Calculated properties

formula	system	theory	remark	core-level Co 2p3/2 binding-energy shift (relative to the substrate's own line) [eV]	initial-state part of the Co 2p3/2 shift (relative to the substrate's own line) [eV]	final-state (screening) part of the Co 2p3/2 shift (relative to the substrate's own line) [eV]
clean Co(0001)	surface Co atom (bonded to 9 Co, and to N of the adsorbate; 0.2 Å above the adsorbate-free surface's top heavy atom; one of 2 alike) beside intact adsorbed SiMe2(NMe2)2, coverage 1.19 per nm²	r2SCAN ΔSCF on r2SCAN+rVV10 geometries	its lab check passed, but had no case like this; about the mean of a spin-split line	-0.13	-0.20	0.07